Relaxed structures from a DFT study of C on In's site at the In core of the 30° Shockley partial in InP (F-43m)

They can include metastable forms and reference structures, such as a clean host or a free molecule. Learned potentials proposed many of the starting structures, and made any amorphous part.

The defect in the dipole's cell (CIn287P288, charge +1), relaxed in r2SCAN:
576
Lattice="22.3452 -20.4671 0.9988 21.172 20.4671 -0.9253 0 0 16.707" pbc="T T T"
P 13.004 9.796 -0.405
In 27.549 7.225 -0.271
P 27.521 9.772 -0.253
In 15.431 10.644 -0.275
In 29.94 10.568 -0.302
P 17.897 6.392 -0.228
P 25.153 6.371 -0.193
In 20.315 7.231 -0.193
P 20.284 9.786 -0.208
In 22.697 10.631 -0.205
P 15.46 13.21 -0.245
P 22.699 13.187 -0.162
In 25.106 14.034 -0.196
In 17.887 14.051 -0.171
P 22.87 2.977 -0.093
In 25.292 3.82 -0.103
P 17.956 16.611 -0.075
P 25.131 16.588 -0.11
In 20.384 17.472 -0.053
In 15.864 0.441 0.036
In 22.962 0.421 0.029
P 13.527 -0.486 0.143
In 27.995 -2.984 0.227
In 13.552 -3.043 0.298
P 30.526 -7.224 0.393
P 32.961 -3.73 0.366
In 11.182 -6.589 0.493
In 32.944 -6.316 0.483
P 11.232 -4.071 0.502
P 8.755 -7.345 0.641
In 6.353 -3.022 0.744
In 35.376 -2.875 0.857
P 6.394 -0.456 0.877
In 4.06 0.463 0.997
P 42.947 -0.435 1.106
In 40.553 0.43 1.173
P 4.399 3 1.247
P 35.553 -0.308 1.291
In 6.855 3.828 1.307
P 6.92 6.387 1.422
P 9.979 -0.65 1.636
In 35.806 3.922 1.631
P 35.963 6.449 1.554
In 9.358 7.207 1.617
P 11.895 2.918 1.718
In 11.794 10.682 1.664
In 14.306 3.827 1.844
P 14.244 6.385 1.763
P 28.754 6.401 1.823
In 31.18 7.128 1.754
In 16.668 7.235 1.849
P 31.164 9.7 1.78
P 16.651 9.796 1.823
In 26.309 10.626 1.838
In 28.973 3.869 1.911
P 21.528 6.38 1.902
In 23.936 7.229 1.889
P 23.902 9.783 1.882
In 19.072 10.64 1.879
P 19.089 13.199 1.92
P 26.307 13.179 1.878
In 21.505 14.048 1.936
P 31.272 -0.431 1.951
P 19.203 2.979 1.954
P 26.558 2.991 1.999
In 21.619 3.825 1.969
P 21.563 16.606 2.032
In 23.976 17.468 2.004
P 24.214 -0.423 2.114
In 12.246 0.406 2.144
In 19.356 0.428 2.134
In 26.617 0.434 2.077
P 33.26 3.348 2.147
P 16.954 -0.43 2.186
P 19.513 -17.477 2.298
In 21.926 -16.615 2.25
P 22.003 -14.057 2.337
In 24.421 -13.207 2.343
In 22.001 -6.382 2.342
P 21.944 -3.825 2.265
In 17.104 -2.985 2.301
In 24.36 -2.977 2.271
In 17.206 -13.188 2.401
P 17.196 -10.64 2.429
P 24.447 -10.646 2.373
In 19.609 -9.789 2.38
In 26.868 -9.799 2.418
P 19.587 -7.234 2.36
P 26.861 -7.236 2.385
P 14.711 -3.863 2.412
P 29.238 -3.819 2.353
In 31.653 -2.936 2.394
In 33.454 0.757 2.353
In 14.751 -6.422 2.453
In 29.281 -6.382 2.461
In 9.967 -3.117 2.481
P 31.727 -10.681 2.562
In 12.373 -9.856 2.577
P 12.359 -7.305 2.617
P 34.16 -7.204 2.599
In 7.543 -6.462 2.722
In 36.588 -6.363 2.824
P 7.566 -3.908 2.782
In 7.825 0.421 2.807
P 36.637 -3.79 2.92
In 39.097 -2.997 3.019
P 2.967 -0.439 3.105
P 39.344 -0.446 3.242
In 0.577 0.438 3.165
In 36.958 0.391 3.352
P 8.132 2.924 3.38
P 37.097 2.969 3.576
In 10.592 3.723 3.745
P 10.584 6.309 3.727
In 34.718 7.119 3.671
C 32.37 3.988 3.818
P 32.346 5.941 3.798
In 13 7.217 3.833
P 13.005 9.794 3.771
In 29.939 10.616 3.832
P 30.543 3.202 3.917
P 17.888 6.379 3.95
In 27.543 7.247 3.912
P 27.524 9.795 3.918
In 15.427 10.654 3.898
P 15.448 13.223 3.921
P 15.534 2.971 3.97
In 17.963 3.821 4.025
In 25.256 3.827 4.035
P 25.15 6.381 3.974
In 20.307 7.227 3.984
P 20.284 9.786 3.968
In 22.696 10.638 3.974
P 22.713 13.197 4.014
In 17.877 14.052 4.01
In 25.124 14.05 3.98
In 30.268 0.497 4.104
P 22.851 2.976 4.061
P 17.935 16.611 4.115
P 25.19 16.612 4.064
In 20.359 17.469 4.129
P 20.596 -0.437 4.206
P 27.848 -0.344 4.196
In 15.665 0.424 4.236
In 22.991 0.423 4.186
P 23.115 -17.471 4.34
In 25.542 -16.614 4.344
In 20.721 -2.991 4.345
In 18.321 -16.611 4.394
P 25.625 -14.055 4.436
In 20.805 -13.195 4.43
P 23.228 -7.218 4.436
P 18.318 -3.855 4.38
P 25.611 -3.796 4.377
In 28.034 -2.92 4.418
P 13.225 -0.443 4.369
P 18.392 -14.053 4.475
In 28.052 -13.208 4.502
P 20.82 -10.635 4.464
P 28.092 -10.643 4.517
In 15.958 -9.86 4.529
In 23.237 -9.781 4.457
P 15.958 -7.296 4.52
In 18.363 -6.415 4.45
In 25.65 -6.365 4.461
P 32.984 -3.711 4.54
In 13.478 -2.995 4.477
P 13.55 -10.78 4.625
In 30.519 -9.791 4.629
P 30.535 -7.213 4.567
In 11.118 -6.38 4.674
In 32.952 -6.302 4.659
P 11.062 -3.788 4.691
P 8.744 -7.297 4.799
In 6.438 -3.013 4.911
In 35.431 -2.916 5.023
P 6.735 -0.45 5.001
In 4.289 0.423 5.14
In 33.557 0.759 5.119
P 42.866 -0.437 5.294
In 40.477 0.436 5.374
P 4.436 2.979 5.416
P 33.314 3.347 5.415
P 35.78 -0.391 5.492
In 6.879 3.812 5.466
In 35.846 3.934 5.586
P 6.93 6.376 5.585
P 35.981 6.46 5.756
In 9.363 7.206 5.785
In 11.794 10.68 5.838
P 11.843 2.884 5.926
P 14.23 6.362 5.944
In 31.172 7.133 5.853
P 31.16 9.704 5.864
In 14.277 3.796 6.032
In 28.959 3.867 5.974
P 28.749 6.399 5.99
In 16.656 7.225 6.024
P 16.645 9.789 5.993
In 26.306 10.62 6.016
P 19.208 2.979 6.124
P 26.538 2.992 6.085
In 21.623 3.825 6.138
P 21.529 6.38 6.075
In 23.937 7.227 6.063
P 23.9 9.78 6.058
In 19.068 10.633 6.054
P 19.09 13.193 6.091
P 26.3 13.172 6.06
In 21.506 14.049 6.109
P 31.509 -0.336 6.217
P 21.569 16.607 6.197
In 23.981 17.477 6.161
P 16.976 -0.439 6.28
P 24.185 -0.426 6.293
In 19.371 0.428 6.265
In 26.576 0.439 6.261
In 21.905 -16.611 6.434
P 21.942 -3.826 6.446
In 24.356 -2.979 6.448
P 19.486 -17.472 6.481
P 21.996 -14.053 6.515
In 24.413 -13.195 6.52
P 24.449 -10.635 6.547
P 19.586 -7.23 6.542
In 22.001 -6.383 6.519
P 14.712 -3.872 6.533
P 29.279 -3.787 6.529
In 17.103 -2.993 6.453
In 17.216 -13.177 6.574
P 17.2 -10.63 6.613
In 19.612 -9.784 6.555
In 26.872 -9.787 6.595
P 26.876 -7.221 6.56
In 14.757 -6.429 6.603
In 29.299 -6.359 6.634
In 31.7 -2.884 6.576
In 12.105 0.398 6.564
P 31.728 -10.684 6.734
In 12.372 -9.862 6.696
P 12.362 -7.313 6.695
P 34.159 -7.209 6.774
In 7.535 -6.477 6.906
In 9.929 -3.115 6.918
In 36.589 -6.378 7.01
P 7.533 -3.927 7
P 36.633 -3.812 7.117
In 39.077 -2.981 7.21
P 2.994 -0.427 7.193
In 7.68 0.437 7.235
In 0.597 0.437 7.281
P 39.284 -0.425 7.463
In 36.897 0.469 7.619
P 8.086 2.958 7.584
P 9.933 -0.64 7.743
P 36.968 3.03 7.7
In 32.336 3.934 7.822
In 10.56 3.741 7.943
P 10.574 6.322 7.906
In 34.773 7.297 7.857
P 13.004 9.793 7.946
P 32.368 6.466 7.971
In 12.996 7.219 8.01
In 29.939 10.567 7.975
P 15.565 2.977 8.142
P 30.006 2.997 8.117
P 17.895 6.394 8.124
P 25.149 6.373 8.149
In 27.548 7.219 8.102
P 20.282 9.788 8.146
P 27.522 9.767 8.089
In 15.431 10.643 8.076
P 15.459 13.208 8.099
In 30.176 0.451 8.235
P 22.862 2.977 8.225
In 17.98 3.841 8.194
In 25.281 3.821 8.181
In 20.314 7.232 8.159
In 22.695 10.632 8.152
P 22.697 13.188 8.193
In 25.105 14.034 8.157
In 17.886 14.05 8.182
P 25.129 16.588 8.244
P 27.789 -0.433 8.344
P 17.956 16.609 8.278
In 20.381 17.474 8.302
P 20.553 -0.423 8.387
In 15.864 0.442 8.385
In 22.959 0.423 8.367
P 23.117 -17.474 8.507
In 25.546 -16.618 8.503
In 20.712 -2.977 8.52
P 13.527 -0.486 8.491
In 18.242 -16.615 8.556
P 25.625 -14.06 8.6
In 20.791 -13.206 8.61
P 20.813 -10.647 8.638
In 23.23 -9.797 8.635
P 23.217 -7.238 8.61
In 18.369 -6.383 8.628
In 25.636 -6.393 8.636
P 18.303 -3.826 8.558
P 25.584 -3.834 8.55
In 13.552 -3.043 8.645
In 28.003 -2.979 8.59
P 18.377 -14.059 8.654
In 28.056 -13.224 8.668
P 28.089 -10.657 8.689
In 15.991 -9.787 8.71
P 15.961 -7.234 8.702
P 30.529 -7.225 8.742
P 32.979 -3.738 8.724
P 13.58 -10.622 8.804
In 30.515 -9.801 8.802
In 11.182 -6.589 8.834
In 32.948 -6.321 8.837
P 11.232 -4.071 8.845
P 8.754 -7.346 8.956
In 6.351 -3.022 9.095
In 35.414 -2.923 9.21
P 6.39 -0.456 9.231
In 4.056 0.462 9.352
P 42.941 -0.432 9.457
In 40.546 0.431 9.526
P 35.608 -0.391 9.647
P 4.391 2.998 9.605
In 6.849 3.826 9.663
P 6.915 6.384 9.775
In 35.891 3.89 9.871
P 35.97 6.438 9.92
P 9.979 -0.651 9.986
P 33.484 3.13 9.953
In 9.355 7.202 9.97
In 11.791 10.671 10.017
P 11.898 2.918 10.072
P 14.246 6.385 10.117
In 31.149 7.277 10.07
P 31.142 9.817 10.085
In 14.31 3.826 10.199
In 28.83 3.831 10.234
P 28.766 6.385 10.179
In 16.67 7.235 10.204
In 23.941 7.222 10.241
P 16.65 9.796 10.177
P 23.91 9.778 10.232
In 19.072 10.639 10.235
In 26.319 10.622 10.188
P 26.312 13.176 10.226
P 31.273 -0.462 10.342
P 19.208 2.983 10.3
P 26.44 2.967 10.302
In 21.627 3.824 10.307
P 21.531 6.379 10.252
P 19.087 13.198 10.276
In 21.504 14.048 10.293
In 26.576 0.413 10.421
P 21.56 16.607 10.388
In 23.974 17.467 10.359
P 16.956 -0.421 10.535
P 24.179 -0.441 10.458
In 12.248 0.405 10.495
In 19.358 0.432 10.481
P 19.459 -17.472 10.632
In 21.887 -16.621 10.596
P 21.931 -3.835 10.614
In 24.344 -2.993 10.62
P 21.99 -14.063 10.689
In 24.411 -13.216 10.695
P 24.439 -10.656 10.724
In 19.614 -9.789 10.73
P 26.854 -7.252 10.737
P 19.586 -7.234 10.711
In 21.998 -6.39 10.692
P 29.233 -3.844 10.71
In 17.108 -2.975 10.651
In 31.653 -2.963 10.75
In 33.503 0.687 10.681
In 17.2 -13.185 10.755
P 17.205 -10.634 10.783
In 26.861 -9.812 10.769
In 14.757 -6.4 10.803
In 29.276 -6.403 10.812
P 14.714 -3.845 10.762
In 9.969 -3.118 10.829
P 31.723 -10.688 10.913
In 12.381 -9.818 10.926
P 12.363 -7.271 10.965
P 34.16 -7.219 10.953
In 7.549 -6.471 11.057
P 7.569 -3.915 11.126
In 36.593 -6.395 11.182
In 7.825 0.417 11.16
P 36.653 -3.834 11.28
In 39.099 -3.004 11.377
P 2.96 -0.439 11.459
In 0.568 0.436 11.52
P 39.356 -0.454 11.6
In 36.967 0.376 11.716
P 8.131 2.92 11.733
P 37.053 2.964 11.934
In 34.778 7.274 12.021
In 10.592 3.72 12.099
P 10.582 6.306 12.081
P 32.358 6.487 12.15
P 13.003 9.789 12.126
In 32.376 3.955 12.166
In 12.999 7.214 12.187
In 29.932 10.648 12.187
P 15.544 2.975 12.324
P 30.034 2.95 12.303
P 17.893 6.38 12.304
P 25.156 6.378 12.329
In 20.314 7.224 12.339
In 27.555 7.238 12.267
P 20.29 9.783 12.322
P 27.53 9.79 12.271
In 15.427 10.646 12.258
In 22.706 10.632 12.327
P 15.447 13.213 12.289
In 25.132 14.047 12.332
P 22.83 2.971 12.415
In 17.977 3.821 12.38
In 25.228 3.823 12.387
P 22.719 13.193 12.367
In 17.875 14.049 12.368
P 25.194 16.608 12.416
P 27.724 -0.463 12.546
In 22.979 0.418 12.538
In 30.11 0.37 12.455
P 17.933 16.608 12.476
In 20.356 17.468 12.486
P 20.586 -0.434 12.559
In 15.671 0.43 12.59
P 23.084 -17.471 12.69
In 25.519 -16.621 12.696
P 25.56 -3.852 12.729
P 18.322 -3.836 12.733
In 20.724 -2.986 12.698
P 13.23 -0.434 12.723
In 18.279 -16.626 12.756
P 18.38 -14.065 12.829
P 25.615 -14.063 12.789
In 20.789 -13.209 12.785
P 20.81 -10.649 12.817
In 23.226 -9.803 12.811
P 23.206 -7.245 12.789
In 18.382 -6.39 12.803
In 25.625 -6.408 12.814
In 13.481 -2.984 12.831
In 27.977 -3.006 12.769
In 28.044 -13.218 12.855
P 28.084 -10.654 12.87
In 16.007 -9.792 12.882
P 15.979 -7.243 12.874
P 30.529 -7.229 12.92
P 32.987 -3.736 12.896
P 13.609 -10.655 12.978
In 30.513 -9.804 12.982
In 11.121 -6.362 13.027
In 32.948 -6.321 13.012
P 11.064 -3.772 13.044
P 8.743 -7.27 13.152
In 6.446 -3.026 13.264
In 35.447 -2.968 13.379
P 6.737 -0.46 13.354
In 4.29 0.418 13.492
In 33.584 0.686 13.497
P 42.862 -0.437 13.653
In 40.472 0.435 13.736
P 35.817 -0.464 13.844
P 4.431 2.976 13.762
In 6.874 3.809 13.817
P 6.927 6.373 13.938
In 35.917 3.897 14.055
P 35.978 6.444 14.094
In 9.36 7.203 14.139
In 31.142 7.284 14.243
In 11.791 10.676 14.194
P 11.846 2.884 14.28
P 33.53 3.111 14.317
P 14.231 6.362 14.298
P 28.762 6.387 14.346
P 31.139 9.823 14.269
In 14.281 3.796 14.386
In 28.821 3.833 14.365
P 21.535 6.377 14.433
In 16.659 7.222 14.379
In 23.944 7.219 14.421
P 16.647 9.786 14.351
P 23.91 9.775 14.414
In 19.071 10.631 14.407
In 26.317 10.62 14.37
P 19.093 13.191 14.446
P 26.305 13.171 14.416
P 31.467 -0.39 14.521
P 19.218 2.982 14.487
P 26.433 2.967 14.483
In 21.637 3.823 14.509
In 21.509 14.046 14.459
P 21.572 16.605 14.549
In 23.985 17.475 14.513
P 16.98 -0.431 14.637
In 19.376 0.43 14.625
In 26.535 0.412 14.617
P 24.149 -0.447 14.652
In 21.88 -16.618 14.795
P 21.926 -3.838 14.802
In 17.108 -2.984 14.81
In 24.338 -2.997 14.803
P 19.453 -17.472 14.853
P 21.987 -14.06 14.87
In 17.206 -13.183 14.929
In 24.405 -13.205 14.875
P 24.44 -10.646 14.904
In 19.615 -9.789 14.912
P 19.583 -7.234 14.897
P 26.862 -7.241 14.915
In 21.995 -6.393 14.875
P 14.716 -3.855 14.89
P 29.254 -3.822 14.878
In 31.672 -2.915 14.915
In 12.107 0.399 14.92
P 17.206 -10.632 14.966
In 26.864 -9.803 14.951
In 14.763 -6.409 14.961
In 29.286 -6.386 14.988
P 31.725 -10.687 15.089
In 12.381 -9.826 15.056
P 12.366 -7.28 15.055
P 34.156 -7.214 15.132
In 7.544 -6.486 15.277
In 9.932 -3.116 15.277
In 36.585 -6.383 15.378
P 7.538 -3.934 15.361
P 36.625 -3.818 15.501
P 2.998 -0.429 15.547
In 39.068 -2.982 15.568
In 0.601 0.436 15.636
In 7.682 0.434 15.587
P 39.278 -0.425 15.827
P 8.086 2.957 15.933
In 36.891 0.481 15.961
P 9.935 -0.641 16.1
P 36.991 3.033 16.189
In 34.771 7.295 16.183
In 10.56 3.742 16.295
P 10.574 6.322 16.26
P 32.367 6.465 16.312
In 12.996 7.22 16.363
In 30.163 0.439 16.537
P 15.566 2.976 16.498
P 29.998 2.987 16.468
In 32.331 3.936 16.457
In 17.981 3.839 16.552
P 27.779 -0.44 16.688
P 20.555 -0.424 16.75
P 23.122 -17.474 16.854
In 25.55 -16.619 16.853
P 18.303 -3.827 16.915
P 25.577 -3.838 16.904
In 20.712 -2.977 16.879
In 18.257 -16.615 16.97
P 18.38 -14.058 17.01
P 25.626 -14.06 16.954
In 20.793 -13.205 16.967
In 28.057 -13.224 17.022
P 28.089 -10.657 17.046
P 20.813 -10.647 16.998
In 23.229 -9.797 16.992
P 23.214 -7.239 16.967
In 18.369 -6.384 16.983
In 25.633 -6.395 16.99
In 15.991 -9.79 17.057
P 15.961 -7.236 17.055
P 13.58 -10.625 17.154
In 30.515 -9.801 17.159
